C5H15NO7P2 (P-1) was studied in r2SCAN+rVV10 shifted to the HSE06 gap, where its lowest photon energy with direct absorption coefficient α_dir ≥ 1 μm⁻¹ equals 8.02 eV, its computed E_onset − E_g equals 0.24 eV, its lowest photon energy with direct absorption coefficient α_dir ≥ 10 μm⁻¹ equals 8.56 eV, its 589 nm absorption coefficient due to k-conserving transitions equals 0.00 per μm and its photovoltaic efficiency limit of a 0.5 μm film from direct optical transitions equals 0.0 %. Within r2SCAN, NiAuIn4 (P4/mmm) is found to have a N(E_F) with SOC of 0.35 per eV per atom. Within r2SCAN+rVV10, C11H9ClCuN9 (P2_1/m) is found to have a Pugh's ratio B/G of 2.45, a v_l of 3.76 km s⁻¹, a S-wave velocity V_S of 1.93 km s⁻¹, a Debye sound velocity v_D of 2.16 km s⁻¹, a Θ_D of 298 K and a minimum phonon thermal conductivity of 0.91 W/mK. Hg3(PO4)Cl (P2_13) was studied in r2SCAN, where its 3p orbital population per Cl atom (occupied states) equals 5.7 and its mean energy of the filled chlorine 3p states measured from the valence band edge equals -1.46 eV.